DFT results

| compound | space group | theory | calculated monolayer energy gap [eV] |
|---|---|---|---|
| HfP2S8 | C2/m | HSE | 1.90 |